First-principles data

We ran PET-OMAD-S+D3(BJ) (machine-learned potential) on tetragonal Cl4K2Pd (space group #123) ((001) plane strained biaxially by +0.75%) and found that its lowest optical phonon at the zone centre (negative if imaginary) is 90.94 cm⁻¹.